| Compound | Symmetry | System | Method | Remark | Electron affinity [eV] | measured |
|---|---|---|---|---|---|---|
| S₂W | - | two-dimensional crystal | revPBE | - | 3.81 | - |
| Pb3GeI8 | - | sheet | PBEsol | - | 3.91 | - |
| ordered Hf₀.₅Zr₀.₅O₂ | P2₁/m | (010) face, 7.2 Å film | LAK | - | 2.18 | - |
| AlAs₃GaIn | Imm2 | (010) face, 8.2 Å film | LDA | - | 4.12 | - |
| SSeSnZn | R3m | two-dimensional crystal, 2 layers | LDA | doubtful | 4.05 | - |
| gamma-GaSe | - | two-dimensional crystal, 2 layers | r²SCAN+D3(BJ) | - | 3.66 | GaSe (phase not stated): electron affinity = 3.35 eV |
| CaMnO3 | Pnma | (100) surface, 10.7 Å film | r²SCAN | not the ground state | 5.50 | - |
| Ge2SSe | P21/m | sheet, 1 layer | LDA | - | 3.67 | - |